DFT results

formula; symmetry; case; theory; remark; result
Ir(111), with a quarter layer of O in fcc hollows (2×2); -; "F atom (bonded to C; one of 3 alike) of intact adsorbed CF3COOH, coverage 0.98 per nm²"; PBEsol ΔSCF on r2SCAN+rVV10 geometries; "its lab check passed, but had no case like this; at best metastable, as a reacted form is lower; a bond of the surface opens"; F 1s BE (vs. EF, one-point calibration to experiment) 687.07 eV
gaseous NiOBr⁻; -; triplet, anion of: bromooxonickel; ωB97X-D3(BJ); -; zero-point energy EZP 0.086 eV
the gas-phase reaction [Cd(OMe)2]2 → 2 Cd(OMe)2; -; -; r2SCAN-D4//PBE0-D3(BJ); not checked against measurements; dissociation enthalpy ΔH at 298 K 142.8 kJ mol⁻¹
third intermediate in the aqueous cleavage of the Si-Si bond of SiH(OSiH3)2-SiH3 (a cluster model of silicon's native oxide) by F⁻; -; "3 further explicit waters, etchant at 1 mol/L, associative path; at this point: with the bond broken and a new group on the center"; B3LYP-D4/C-PCM; -; "Si–Si(leaving group) distance 4.411 Å; Si-F bond length (entering group) 1.682 Å; entering group–reaction centre–leaving group bond angle 137 °"
underdense amorphous InGaZnO4 of density 5.53 g/cm³; -; "In atom (bonded to 5 O; to 6 O without the defect; 2.40 Å from the defect) at an O vacancy (charge +2; the missing O was bonded to 2 In and 1 Ga; nearest metals In at 2.2 Å, Ga at 2.3 Å, In at 2.4 Å, In at 3.3 Å and Ga at 3.6 Å)"; r²SCAN; "not checked against measurements; a learned potential made the glass; without the cell's charged background, about 0.2 eV higher per unit of positive charge; with the core hole its sign may differ"; "initial-state ΔBE(In 1s) vs. the In mean in the defect-free film 0.14 eV; initial-state chemical shift of the In 1s XPS binding energy from the same atom's defect-free value 0.30 eV"
OSG (SiCOH) with one methyl group per three Si atoms (modeled as Si30C10O55H30); -; one N2 molecule, site of lowest insertion energy in one supercell, nearest atom of the unperturbed glass 3.24 Å from its center, tightest contact N–H 2.99 Å; r2SCAN+rVV10; "not checked against measurements; the glass is a bond-switching model"; "incorporation energy E_inc (free-gas reference, negative means bound) -0.27 eV; zero-point energy correction to the solution energy 0.02 eV"
gaseous MoO3; -; name: molybdenum trioxide; binary-encounter-Bethe (BEB) theory on Hartree-Fock orbitals with an ωB97M-V threshold; "not checked against measurements; Hartree-Fock's electronic state may differ from DFT's"; "maximum total electron-impact ionization cross section 7.77 Å²; electron kinetic energy at the ionisation cross-section peak (E_peak) 98 eV"
decomposition reaction Ni(CO)4(g) → Ni(s) + 4CO(g); -; -; optB88-vdW//rev-vdW-DF2; this method missed its lab check, putting depositions too far uphill; "electronic reaction energy ΔEr 2.76 eV; Gibbs reaction energy at 200 °C, all gases at 1 bar each 0.60 eV; Gibbs reaction energy at 300 °C, all gases at 1 bar each 0.19 eV; Gibbs reaction energy at 400 °C, all gases at 1 bar each -0.21 eV"
copper (Cu); Fm-3m, #225; silver replacing copper at the pure edge (1/2)⟨110⟩ dislocation, dislocation with b = 1/2⟨110⟩ lying along ⟨112⟩ in the (111) slip plane, defect–image distance 8.7 Å along the line; RPBE on PBEsol geometries; the same calculation in r2SCAN missed its lab check; Eb to the dislocation, positive if attractive 0.24 eV
Mg-Hf co-doped wurtzite GaN with 8.33% Mg and 8.33% Hf on the cation sites; -; (0001) layer biaxially strained by -2%, one Ga40Mg4Hf4N48 quasirandom cell, no configurational averaging; PBEsol; not checked against measurements; "clamped static relative permittivity perpendicular to the c axis 10.03; static relative permittivity εr along c at constant strain 11.96"
gaseous MoO2Cl2(NMe3); -; name: dichlorodioxo(trimethylamine)molybdenum; ωB97M-V without VV10//ωB97X-D3(BJ); not checked against measurements; orientationally averaged static electronic polarizability 18.1 Å3
AlBr adsorbed on the Mo (321) facet; -; -; rev-vdW-DF2; some starts fell apart, so it may be short-lived; "zero-point energy change on adsorption (ΔZPE) 0.04 eV; net atoms-in-molecules (AIM) charge of the adsorbate 0.10 e; ΔΦ_ads at an area of 1.11 nm² per adsorbate -0.10 eV; largest harmonic frequency of the adsorbed species 310 cm^-1"
gaseous AlHMe2; -; name: hydridodimethylaluminium (DMAH); r2SCAN-D4//ωB97X-D3(BJ); -; adiabatic ionization energy 8.99 eV
methyl-terminated amorphous SiO2 with residual OH (2.8 Si-CH3 and 1.4 OH per nm²), a model of SiOCH; -; reaction OH* + Hthd → thd* + H2O (Hthd = 2,2,6,6-tetramethyl-3,5-heptanedione (enol)), 1.45 nm² supercell; ωB97M-V//r2SCAN+rVV10; "not checked against measurements; one patch of a glass that a learned potential made; the slab may have a lower form"; ΔEr for non-interacting reactants going to non-interacting products -0.27 eV
Rh(211): cyclo[CCCHCHCHCH]* → cyclo[CCCCHCHCH]* + H*; -; -; optB88-vdW//rev-vdW-DF2; the same calculation in rev-vdW-DF2 missed its lab check; barrier height from the adsorbed reactant to the transition state 1.00 eV
aluminium (Al); Fm-3m, #225; Fe substituting for Al at the (111) coherent twin boundary; RPBE on r2SCAN geometries; "not checked against measurements; the reference site may not be converged"; "ΔE_seg (site adjacent to the fault plane, nearest position, negative = segregation favored) 0.028 eV; ΔE_seg (most favorable site near the fault, negative = segregation favored) -0.004 eV"